Computed values

crystal, symmetry, system, method, remark, only stable charge [e]
rhombohedral Bi2Te3, R-3m, Er on Bi's site, HSE06 hybrid DFT, this method missed its lab check, 0.00
clausthalite (lead selenide), -, Pd_i, HSE06 hybrid DFT, a lower state may be missing; a further charge may be stable; this method missed its lab check, 0.00
2H-MoSe2, P63/mmc, interstitial Pt, HSE06 hybrid DFT, a lower state may be missing; a further charge may be stable; this method missed its lab check, 0.00
monoclinic BiSbTe3, P2/m, "Mo_Sb, alloy with ordered site occupancies", r2SCAN+rVV10 with HSE06 band edges, a further charge may be stable; this method missed its lab check, 0.00
Aurivillius-phase strontium bismuth tantalate, Cmc21, Ba_Sr, r2SCAN with HSE06 band edges, -, 0.00